Calculated properties

| Formula | Space group | System | lab value | Functional | Remark | Result |
|---|---|---|---|---|---|---|
| NaCrTe$_{2}$ | R-3m | on the lattice of AgCrTe2 | - | HSE06 hybrid DFT | - | maximum atom-resolved spin moment 3.358 μB |
| Sc3HfCd4 | P4/mmm | - | - | GGA-PBEsol | - | lowest zone-center optical phonon frequency (negative if imaginary) 62.53 cm⁻¹ |
| UBi$_{2}$ | Pnma | - | UBi2 (P4/nmm): formation enthalpy = -102 kJ/mol (298 K) | r2SCAN meta-GGA | - | formation energy -0.28 eV atom⁻¹ |
| HfTi$_{3}$O$_{8}$ | Immm | -0.8% uniaxial strain along [100] | - | GGA-PBEsol | doubtful | conduction-band effective mass 0.98 m0 |